Calculated properties

Compound  Space group  System  Method  Remark  Result
N vacancy near the interface of SiO2 on Si3N4 (model 2)  -  a-SiO$_{2}$ side, 0.4 Å from interface 2, site with 3 Si nearest neighbors  hybrid DFT (HSE06)  one site in one model; includes a wider rearrangement of the stack; the defect moves or rebonds away from this site; this method missed its lab check  thermodynamic transition level ε(+1/-1) relative to the valence band maximum of amorphous Si$_{3}$N$_{4}$ 2.42 eV; E$_{C}$ − E$_{t}$ (+1/-1, a-Si$_{3}$N$_{4}$) 2.02 eV; thermodynamic transition level ε(+1/-1) relative to the valence band maximum of amorphous SiO$_{2}$ 5.05 eV; E$_{C}$ − E$_{t}$ (+1/-1, a-SiO$_{2}$) 2.42 eV
HfZrO4  Pc  Ga on Hf's site next to Ta on Hf's site, an ordered alloy, in its lowest form at each charge  hybrid DFT (HSE06)  not checked against measurements  change in defect formation energy at -1.5% volumetric strain under hydrostatic deformation, charge state -2, Fermi level at the VBM 87 meV; change in defect formation energy at +1.5% volumetric strain under hydrostatic deformation, charge state -2, Fermi level at the VBM -100 meV; change in defect formation energy at -2% biaxial strain in the (001) plane for charge state -2, with the Fermi level at the VBM 303 meV; change in defect formation energy at +2% biaxial strain in the (001) plane for charge state -2, with the Fermi level at the VBM -428 meV; change in defect formation energy at -1% strain under uniaxial stress along [100], charge state -2, Fermi level at the VBM 85 meV; change in defect formation energy at +1% strain under uniaxial stress along [100], charge state -2, Fermi level at the VBM -99 meV
initially bare cubic TaN(100), then modified (N replaced by O: 1.3 per nm²)  -  recoil ejection of O from the surface, outward normal impulse on an outermost oxygen atom bound to 1 surface tantalum atom, recoil energy 9.049 eV, one trajectory in a 0.77 nm² simulation cell at 0 K  r²SCAN molecular dynamics  -  O restoring force (t = 5.51 fs) 7.46 eV/Å; O restoring force (t = 12.94 fs) 3.72 eV/Å; O restoring force (t = 23.48 fs) 1.80 eV/Å; O restoring force (t = 35.14 fs) 0.94 eV/Å; O restoring force (t = 51.83 fs) 0.39 eV/Å
CpH adsorbed on Al/Ru-terminated RuAl(110)  -  -  rev-vdW-DF2  this method missed its lab check  binding energy to the surface (negative if bound) -2.08 eV; formation energy relative to CH$_{4}$(g) and H$_{2}$(g) 3.92 eV
WF$_{5}$···GeH$_{3}$F product complex formed by gas-phase abstraction from WF$_{6}$ by GeH$_{3}$  -  total electron spin 1/2  PBE0-D3(BJ)//ωB97X-D3(BJ)  not checked against measurements; strong spin-orbit coupling is left out  enthalpy minus the summed enthalpies of the isolated reactants, all at 298 K -103.9 kJ/mol
bare Ta(110)  -  C atom (bonded to H and 2 C, and to Ta of the surface; one of 2 alike) of intact adsorbed HfCp(NMe2)3, coverage 0.81 per nm²  PBEsol ΔSCF on r²SCAN+rVV10 geometries  its lab check passed, but had no case like this; partly dissociated, with a bond stretched by over 18%  E$_{B}$(C 1s) (E$_{F}$ = 0, calibrated to one experimental line) 284.76 eV
clean β-Ga$_{2}$O$_{3}$(010) slab  -  As atom (in AsH2; bonded to 2 H, and to 2 Ga of the surface) of reacted AsH3 (split into AsH2 (on Ga) and H (on O)), 0.73 nm⁻² coverage  r²SCAN+rVV10  the surface is metastable, as it has a lower form; other products may be lower  shortest As-H bond distance 1.49 angstrom; largest bond length d(As–H) 1.50 angstrom; d$_{min}$(As_ads–Ga_surf) 2.43 angstrom; longest As–Ga bond length to the surface 2.47 angstrom; height h above the top non-H atom of the adsorbate-free slab 1.7 angstrom
fluorinated α-Al$_{2}$O$_{3}$(0001) with 5.1 terminal and 5.1 bridging F per nm²  -  etch step *AlF2 + *O + HF(g) + HF(g) → *AlF2-F + *O-H + HF(g) (HF splitting its H-F bond over AlF2 and O, with a second HF as the proton's relay), simulation cell of 1.37 nm²  rev-vdW-DF2//r²SCAN+rVV10  not checked against measurements; a barrierless path may exist; a better way to the gas may need less; a higher saddle may lie on the way; other bonds change too; the molecule first splits at other atoms; the saddle covers only a later part of the step  max(E$_{later}$ − E$_{earlier}$) over all pairs of states on the reaction pathway, desorption included 1.11 eV